First-principles data

At the r2SCAN level, Li migration by the vacancy mechanism in Mo3Si (space group Pm-3n) (on Mo's site, paired with a vacancy of Mo) shows a Q$_{Bader}$(Li), lowest-energy state of 0.85 e, a local magnetic moment on Li in the most stable configuration of 0 μ_B, a defect-induced volume change upon relaxation, lowest-energy state of -5.6 Å3, a d$_{min}$(Li-Si) in the lowest-energy configuration of 2.60 Å and a d$_{min}$(Li-Mo) in the lowest-energy configuration of 2.71 Å.